First-principles data

- Sr2LaSc3Sn2O12 (R3): HSE06 energy of mixing from SrLa2SnO6 and SrSc2SnO6 in the R3 structure -23.09 meV/atom